{"compound": "BaCuCl3", "space_group": "P21/c", "method": "r²SCAN+rVV10", "heat of formation [eV atom⁻¹]": -2.0}